* Ni2Si (space group P4/nmm), (100) surface, 15.3 Å film: PBEsol density of states within about 0.2 eV of the Fermi level 0.307 states/eV per atom
* UFeSi (space group Pnma), (010) surface, 5.8 Å film: r2SCAN density of states within about 0.2 eV of the Fermi level 1.568 states/eV per atom
* SrMg<sub>2</sub>Y(110) slab (space group P4/mmm, No. 123), 8.4 Å slab: r2SCAN density of states within about 0.2 eV of the Fermi level 1.353 states/eV per atom
* ZrCuGa(100) slab (space group Pnma, No. 62), 6.5 Å slab: HISS density of states within about 0.2 eV of the Fermi level 0.544 states/eV per atom